Simulation summary

GW (G₀W₀@PBE) run on rhombohedral CsGeCl3 [R3m], on the lattice of CsGeBr3 finished: calculated E_g = 3.48 eV
DFT-PBEsol run on cubic BiInK2I6 [Fm-3m, No. 225], P = 4.5 GPa finished: calculated E_g = 0.00 eV